When the H-Sn pair (H(i)–Sn(Ge)) in diamond-cubic Ge (exp. lattice, q = -1, C3v) is calculated with PBEsol (remark: the cell may be too small), the bond length r(H–Ge) at the defect centre (64-site cell, one-point Brillouin-zone sampling) is 1.671 angstrom.